Computed values

Compound, Symmetry, Method, Result
NbNiTe5, Cmcm, r²SCAN+rVV10, average Bader volume of Ni 12.4 Å3; average Bader volume of Nb 14.5 Å3; average Bader volume of Te 31.9 Å3
orthorhombic Mg₅Ge₂Bi₂, "Cmce, No. 64", r2SCAN meta-GGA, average Bader volume of Mg 7.4 Å3; average Bader volume of Ge 38.1 Å3; average Bader volume of Bi 46.2 Å3
monoclinic Rh₃Bi₂As₂, "P2₁/c, No. 14", r2SCAN meta-GGA, average Bader volume of Rh 17.9 Å3; average Bader volume of Bi 24.3 Å3; average Bader volume of As 19.6 Å3
CsH2PO4, P21, r2SCAN meta-GGA, average Bader volume of Cs 36.4 Å3; average Bader volume of H 1.2 Å3; average Bader volume of P 2.9 Å3; average Bader volume of O 18.6 Å3
triclinic SrAlSi₅O₂N₇, "P1, No. 1", r2SCAN meta-GGA, average Bader volume of Sr 20.9 Å3; average Bader volume of Al 3.6 Å3; average Bader volume of Si 3.1 Å3; average Bader volume of O 16.1 Å3; average Bader volume of N 17.6 Å3
tetragonal FeCrN₂, "I4̄2d, No. 122", r2SCAN meta-GGA, average Bader volume of Fe 10.0 Å3; average Bader volume of Cr 8.6 Å3; average Bader volume of N 12.3 Å3
rhombohedral Sc₇Cl₁₂, "R3, No. 146", r2SCAN meta-GGA, average Bader volume of Sc 13.8 Å3; average Bader volume of Cl 28.3 Å3
PdAu8Al6, R-3, r2SCAN meta-GGA, average Bader volume of Pd 20.9 Å3; average Bader volume of Au 24.7 Å3; average Bader volume of Al 6.5 Å3
Cs4OBr2, I4/mmm, r²SCAN+rVV10, average Bader volume of Cs 38.7 Å3; average Bader volume of O 18.0 Å3; average Bader volume of Br 49.1 Å3
monoclinic Na₃AgU₂Se₆, "C2/m, No. 12", r²SCAN+rVV10, average Bader volume of Na 9.5 Å3; average Bader volume of Ag 20.8 Å3; average Bader volume of U 20.6 Å3; average Bader volume of Se 35.2 Å3
Ca5Au2Sn, I4/mcm, r2SCAN meta-GGA, average Bader volume of Ca 16.8 Å3; average Bader volume of Au 42.5 Å3; average Bader volume of Sn 64.1 Å3
hexagonal Y₃Mg₃Zn₂Al, "P6̄2m, No. 189", r2SCAN meta-GGA, average Bader volume of Y 19.1 Å3; average Bader volume of Mg 8.9 Å3; average Bader volume of Zn 37.9 Å3; average Bader volume of Al 47.7 Å3
monoclinic Yb₂Pd₆In₁₃, "C2/m, No. 12", r2SCAN meta-GGA, average Bader volume of Yb 17.2 Å3; average Bader volume of Pd 21.2 Å3; average Bader volume of In 21.2 Å3
monoclinic In₂Mo₂O₇(SeO₃)₂·H₂O, "C2/c, No. 15", r2SCAN meta-GGA, average Bader volume of In 11.7 Å3; average Bader volume of Mo 9.5 Å3; average Bader volume of H 1.9 Å3; average Bader volume of Se 16.9 Å3; average Bader volume of O 15.0 Å3
LaMn6Ge6, Immm, r2SCAN meta-GGA, average Bader volume of La 20.0 Å3; average Bader volume of Mn 12.8 Å3; average Bader volume of Ge 19.9 Å3
orthorhombic K₂SrNiF₆, "Pmmn, No. 59", r²SCAN+U, average Bader volume of K 20.5 Å3; average Bader volume of Sr 16.8 Å3; average Bader volume of Ni 8.7 Å3; average Bader volume of F 16.2 Å3